| Formula | System | Theory | Remark | Mean magnitude of the ¹⁷O quadrupolar coupling constant C_Q over 16 sites [MHz] | Unsigned ¹⁷O QCC (C_Q), min. over 16 sites [MHz] | 16-site maximum of the magnitude of C_Q = eQV_zz/h for O-17 [MHz] | Standard deviation (1σ) of the magnitude of the ¹⁷O quadrupolar coupling constant C_Q over 16 sites [MHz] | Absolute value of C_Q(¹⁷O), averaged over the 6 sites with 2 In + 1 Zn coordination [MHz] | Size of the quadrupole coupling C_Q of ¹⁷O (mean over the 3 sites where it's bonded to 3 In) [MHz] |
|---|---|---|---|---|---|---|---|---|---|
| amorphous InGaZnO_x (In/Ga/Zn molar ratio 5/1/3) | hydroxyl's O at interstitial H (charge -1; with two electrons trapped on metals) | LAK on r2SCAN geometries | such values missed their lab check; a learned potential made the glass; most sites may ionize in a larger cell; some sites aren't minima in HSE06; most sites include a lasting rearrangement of the glass; most sites are probably less stable than at charge +1 | 4.83 | 1.85 | 6.76 | 1.10 | 4.77 | 5.08 |